vacuum-separated Hf₀.₅Zr₀.₅O₂ (001) slab containing 6 cation planes and constructed from the antipolar orthorhombic structure (space group Pbca), indexed with a = 10.0 Å, b = 5.2 Å, c = 5.1 Å, alternating Hf/Zr layers, coverage of 5 H₂O per 53 Å² surface cell on each side
functional: one-shot HSE06 on r2SCAN+rVV10 orbitals and geometries
remark: the same calculation in r2SCAN+rVV10 missed its lab check; the bare film is only metastable
integral adsorption energy per H₂O, starting from the uncovered film (negative for exothermic uptake): -1.312 eV

a free-standing (011) film of 8 cation layers cut from polar orthorhombic (Pca21) ZrO2, polar axis c, with 3 × (O replaced by NH) on each face per 38 Å² cell
functional: LDA on r2SCAN+rVV10 geometries
remark: not checked against measurements; includes the effect of the field from its faces' net charge; the bare film is only metastable
ΔE_rxn of the bare slab with NH₃, evolving H₂O, per O exchanged for NH (negative if exothermic): 0.924 eV

a free-standing (101) film of 3 cation layers cut from tetragonal (P42/nmc) HfO2, indexed on a 3.6 × 3.6 × 5.2 Å cell, with 4 H2O taken up on each face per 45 Å² cell
functional: PBEsol on r2SCAN+rVV10 geometries
remark: the same calculation in r2SCAN+rVV10 missed its lab check; the bare film is only metastable; it may have no barrier to the lower form; only metastable
integral adsorption energy per H₂O, starting from the uncovered film (negative for exothermic uptake): -1.103 eV